Calculated properties

compound, system, theory, remark, result
amorphous InGaZnO4 (cooled at 270 K/ps), "In atom (bonded to 5 O; 3.97 Å from the defect) at an O vacancy holding two H (charge 0; as two H on metals; the missing O was bonded to 2 In and 2 Zn; nearest metals Zn at 1.8 Å, Zn at 2.0 Å, In at 2.2 Å, Ga at 3.4 Å and Ga at 3.5 Å)", r2SCAN, "such values missed their lab check, which had only other elements; a learned potential made the glass; includes a lasting rearrangement of the glass", C_Q (e²qQ/h) of ¹¹⁵In 278 MHz; asymmetry parameter of the nuclear quadrupole interaction 0.69
non-crystalline In-Ga oxide of metal composition In:Ga = 3:1, "In atom (bonded to 5 O at 2.08 to 2.17 Å), quenched sample no. 4, free of defects", HSE06 on r2SCAN geometries, "such values missed their lab check, which had only other elements; a learned potential made the glass", C_Q (e²qQ/h) of ¹¹⁵In 200 MHz
In2O3 with an amorphous structure, "In atom (bonded to 6 O; 3.24 Å from the defect) at interstitial H (charge -1; as a hydroxyl; nearest metals In at 2.6 Å, In at 2.7 Å, In at 3.0 Å, In at 3.2 Å and In at 3.2 Å)", r2SCAN, "such values missed their lab check, which had only other elements; a learned potential made the glass; it may ionize in a larger cell; metals trap two of the electrons, and in HSE06 such forms are almost never as stable as charge +1; includes a lasting rearrangement of the glass", C_Q (e²qQ/h) of ¹¹⁵In 123 MHz; asymmetry parameter of the nuclear quadrupole interaction 0.41
amorphous oxide with a metal composition of In:Ga:Zn = 3:1:1, "In atom (bonded to 4 O and 1 H; to 5 O without the defect; 1.99 Å from the defect) at interstitial H (charge -1; as H on metal; nearest metals In at 1.9 Å, In at 2.0 Å, In at 2.7 Å, Zn at 2.9 Å and In at 3.2 Å)", HSE06 on r2SCAN geometries, "such values missed their lab check, which had only other elements; a learned potential made the glass; usually not the lowest form at this charge; includes a lasting rearrangement of the glass; the sign means little, as η is near 1", C_Q (e²qQ/h) of ¹¹⁵In -231 MHz
non-crystalline In-Zn oxide of metal composition In:Zn = 1:2, "In atom (bonded to 5 O; to 4 O without the defect; 3.32 Å from the defect) at interstitial H (charge +1; as a hydroxyl; nearest metals Zn at 2.5 Å, Zn at 2.5 Å, In at 2.7 Å, In at 2.9 Å and Zn at 3.1 Å)", HSE06 on r2SCAN geometries, "such values missed their lab check, which had only other elements; a learned potential made the glass; includes a lasting rearrangement of the glass", C_Q (e²qQ/h) of ¹¹⁵In -170 MHz
amorphous In-Zn oxide (In:Zn = 2:1), "In atom (bonded to 5 O; 3.51 Å from the defect) at an O vacancy (charge +2; the missing O was bonded to 3 In; nearest metals In at 2.1 Å, In at 2.6 Å, In at 3.4 Å, In at 3.5 Å and In at 3.5 Å)", HSE06 on r2SCAN geometries, "such values missed their lab check, which had only other elements; a learned potential made the glass", C_Q (e²qQ/h) of ¹¹⁵In 194 MHz
amorphous oxide with a metal composition of In:Ga:Zn = 4:1:1, "In atom (bonded to 6 O at 2.15 to 2.31 Å), quenched sample no. 1, free of defects", HSE06 on r2SCAN geometries, "such values missed their lab check, which had only other elements; a learned potential made the glass", C_Q (e²qQ/h) of ¹¹⁵In -174 MHz
amorphous oxide with a metal composition of In:Ga:Zn = 1:2:1, "In atom (bonded to 4 O; to 5 O without the defect; 3.68 Å from the defect) at interstitial H (charge +1; as a hydroxyl; nearest metals Ga at 2.5 Å, In at 2.7 Å, Zn at 2.7 Å, In at 2.9 Å and Ga at 2.9 Å)", r2SCAN, "such values missed their lab check, which had only other elements; a learned potential made the glass", C_Q (e²qQ/h) of ¹¹⁵In 183 MHz; asymmetry parameter of the nuclear quadrupole interaction 0.41
amorphous oxide with a metal composition of In:Ga:Zn = 2:1:1, "In atom (bonded to 6 O at 2.16 to 2.29 Å), quenched sample no. 2, free of defects", HSE06 on r2SCAN geometries, "such values missed their lab check, which had only other elements; a learned potential made the glass", C_Q (e²qQ/h) of ¹¹⁵In 140 MHz
amorphous oxide with a metal composition of In:Ga:Zn = 2:2:1, "In atom (bonded to 6 O at 2.07 to 2.31 Å), quenched sample no. 5, free of defects", r2SCAN, "such values missed their lab check, which had only other elements; a learned potential made the glass", C_Q (e²qQ/h) of ¹¹⁵In -200 MHz; asymmetry parameter of the nuclear quadrupole interaction 0.73
amorphous In-Ga-Zn oxide (In:Ga:Zn = 2:1:2), "In atom (bonded to 5 O; to 6 O without the defect; 2.39 Å from the defect) at an O vacancy holding one H (charge +1; as H on metal; the missing O was bonded to 3 In and 1 Zn; nearest metals Zn at 1.8 Å, In at 2.2 Å, In at 2.4 Å, In at 2.6 Å and In at 3.2 Å)", HSE06 on r2SCAN geometries, "such values missed their lab check, which had only other elements; a learned potential made the glass", C_Q (e²qQ/h) of ¹¹⁵In 301 MHz
amorphous oxide with a metal composition of In:Ga:Zn = 1:1:2, "In atom (bonded to 6 O at 2.01 to 2.41 Å), quenched sample no. 5, free of defects", HSE06 on r2SCAN geometries, "such values missed their lab check, which had only other elements; a learned potential made the glass; the sign means little, as η is near 1", C_Q (e²qQ/h) of ¹¹⁵In 295 MHz